Computed values

formula & space group & functional & computed band gap [eV] \\
\hline
Gd2ONF & P2/m & r²SCAN & 2.29 \\
SnSr₃Se₄ & Pmn2₁, #31 & r²SCAN & 1.13 \\